1. CuNi3 in Pm-3m, at 8 GPa: DFT-PBEsol (remark: doubtful) net spin moment 0.4 μB/atom
2. GeCr₂SiS₆ in No. 146: r2SCAN+rVV10 (remark: not the ground state) net spin moment 0.6 μB/atom
3. AgCrS2 in R3m, +1.5% uniaxial strain along [1-100], other dimensions held: DFT-PBE net spin moment 0.8 μB/atom
4. CrCo₂BSb in No. 63: DFT-PBE net spin moment 0.6 μB/atom
5. Co in No. 225: WC net spin moment 1.6 μB/atom [measured: saturation moment per atom 1.7 μB (close-packed cubic)]
6. ferrite (Fe): DFT-PBE net spin moment 2.2 μB/atom [measured: saturation moment per atom 2.221 μB (0 K)]
7. CaAgCoAs₂ in No. 119, -2.25% biaxial strain in the (110) plane: DFT-PBEsol (remark: not the ground state) net spin moment 0.2 μB/atom
8. cubic LaCoO₃ in No. 221, at 5 GPa: DFT (LDA) (remark: doubtful: the result may owe much to the strain of another method's geometry) net spin moment 0.3 μB/atom [measured: LaCoO3 (phase not stated): saturation moment per atom 0.12 μB (10 K, tensile-strained epitaxial film on LSAT(110), magnetization curve)]
9. Ru₃Co in No. 44: revTPSS net spin moment 0.2 μB/atom
10. La₂FeAlO₆ in No. 123, at 4.5 GPa: DFT-PBE (remark: doubtful) net spin moment 0.2 μB/atom
11. VMo₃STe₇ in No. 156: r2SCAN+rVV10 net spin moment 0.1 μB/atom
12. VCr₂AlO₆ in No. 146, +2% biaxial strain in the (0001) plane, other dimensions held: DFT-PBE (remark: not the ground state) net spin moment 0.8 μB/atom
13. Mn₂PtGa in No. 47: TPSS net spin moment 0.0 μB/atom
14. Hf₃Co₃Ge₂Si in No. 174: DFT-PBEsol net spin moment 0.0 μB/atom
15. Mn3Nb2O8 in C2/c: PBE+U net spin moment 0.0 μB/atom
16. tetragonal La₂CoO₄ in No. 139, +2% uniaxial strain along [100], other dimensions held: DFT-PBE (remark: doubtful) net spin moment 0.3 μB/atom